First-principles data

Compound & Symmetry & Theory & Lowest zone-center optical phonon frequency (negative if imaginary) [cm-1] \\
\hline
LuInGa$_2$O$_6$ & P-3m1, no. 164 & PBEsol & 77.92 \\